Calculated properties

thallium protactinium uranium sulfide (Tl4PaU3S12) (space group Im-3m) / r2SCAN+rVV10 / minimum uranium–sulfur bond distance d_min: 2.58 angstrom / minimum protactinium–sulfur bond distance d_min: 2.60 angstrom / minimum thallium–sulfur bond distance d_min: 3.66 angstrom
sodium uranium hafnium nitride (Na3U2HfN6) (space group C2/m) / r2SCAN / minimum uranium–nitrogen bond distance d_min: 2.22 angstrom / minimum hafnium–nitrogen bond distance d_min: 2.23 angstrom / minimum sodium–nitrogen bond distance d_min: 2.62 angstrom